Q: What does r²SCAN+rVV10 give for wurtzite boron arsenide?
A: The E_form is -0.10 eV atom⁻¹.

Q: What does r2SCAN give for TaHfKRbON3 [Pbca, No. 61]?
A: The E_form is -1.58 eV atom⁻¹.

Q: What does r²SCAN+rVV10 give for Li2Cd3GeTe3SeS2 [P1]?
A: The E_form is -0.72 eV atom⁻¹.

Q: What does r2SCAN give for YB2C4 [Pm, No. 6]?
A: The E_form is -0.29 eV atom⁻¹.

Task: estimate the r²SCAN+rVV10 result for yttrium tritelluride [Cmcm, No. 63].
Answer: E_form -1.08 eV atom⁻¹

Task: estimate the r²SCAN+rVV10 result for In2AlSb3 [I-4m2].
Answer: E_form -0.20 eV atom⁻¹

Task: estimate the r2SCAN result for Sc2AsSe [P4/mmm, No. 123].
Answer: E_form -1.75 eV atom⁻¹

Task: estimate the r2SCAN result for Ga3Ti [Pm-3m, No. 221].
Answer: E_form -0.33 eV atom⁻¹

Task: estimate the r2SCAN result for PbPtTi6 [P-4m2, No. 115].
Answer: E_form -0.42 eV atom⁻¹

Q: What does HSE06 give for IrBO3 [R-3c, No. 167]?
A: The E_form is -1.56 eV atom⁻¹.

Q: What does r2SCAN give for KTiTaO5 [Pnma]?
A: The E_form is -3.06 eV atom⁻¹.

Q: What does r2SCAN give for Ni7O8 [Fm-3m, No. 225]?
A: The E_form is -1.16 eV atom⁻¹.

Task: estimate the r²SCAN+U result for Mn2CoRbO6 [P-31m, No. 162].
Answer: E_form -1.81 eV atom⁻¹

Q: What does r2SCAN give for CuNbZr [P4/nmm, No. 129]?
A: The E_form is -0.07 eV atom⁻¹.

Task: estimate the r²SCAN+U result for AlVO4 [Cmcm].
Answer: E_form -2.77 eV atom⁻¹

Task: estimate the r2SCAN result for MgNiO2 [R-3m].
Answer: E_form -2.06 eV atom⁻¹

Q: What does r2SCAN give for VAcO4 [I4_1/a, No. 88]?
A: The E_form is -3.30 eV atom⁻¹.

Task: estimate the r²SCAN+rVV10 result for Ti3InN [Pm-3m].
Answer: E_form -1.02 eV atom⁻¹

Task: estimate the HSE06 result for Al2Os3Ge2Si [P-4n2, No. 118].
Answer: E_form -0.45 eV atom⁻¹

In the lab, In2Se3 (phase not stated) shows a formation enthalpy of -82 kcal/mol, or -0.711 eV/atom (298 K).
Task: estimate the r²SCAN+rVV10 result for indium(III) selenide [C2, No. 5].
Answer: E_form -0.67 eV atom⁻¹

Task: estimate the HSE06 result for Na2Hf3O6(O2) [C2/m].
Answer: E_form -2.82 eV atom⁻¹

Task: estimate the r²SCAN+rVV10 result for ZnCdAs4 [Pc, No. 7].
Answer: E_form -0.14 eV atom⁻¹

Task: estimate the r²SCAN+rVV10 result for Zn3MgTe4 [I-42m, No. 121].
Answer: E_form -0.64 eV atom⁻¹

Q: What does r2SCAN give for TiLiO2 [I4_1/amd, No. 141]?
A: The E_form is -2.87 eV atom⁻¹.

Q: What does r2SCAN give for Ir2BeSe4 [Fd-3m, No. 227]?
A: The E_form is -0.44 eV atom⁻¹.

As measured, SiP (Cmc21) has a formation enthalpy of -61.9 kJ/mol (298 K).
Task: estimate the HSE06 result for silicon phosphide [P-3m1, No. 164].
Answer: E_form -0.17 eV atom⁻¹

Q: What does r2SCAN give for SrHfS2 [P63/mmc]?
A: The E_form is -1.74 eV atom⁻¹.

Task: estimate the HSE06 result for Na2Sr2S3O12 [I2_13, No. 199].
Answer: E_form -2.12 eV atom⁻¹

Q: What does r²SCAN+rVV10 give for Dy5AsSe5 [C2/m, No. 12]?
A: The E_form is -2.12 eV atom⁻¹.

Task: estimate the r2SCAN result for Mn2YH [C2/m, No. 12].
Answer: E_form -0.16 eV atom⁻¹

Q: What does r2SCAN give for AgYTe2 [P-42_1m, No. 113]?
A: The E_form is -1.09 eV atom⁻¹.

Q: What does r2SCAN give for NiEr2H6 [I4/mmm, No. 139]?
A: The E_form is -0.60 eV atom⁻¹.